Crystal, Symmetry, Functional, Result
Ba3Ge2As4, C2/c, r2SCAN+rVV10, m_e*[010] 0.30 m0; electron effective mass m_e* at 11° from a 0.37 m0; electron effective mass along a direction 11° from the reciprocal axis c* 3.4 m0
PtAsTe, P2_13, HSE, computed E_g 0.0 eV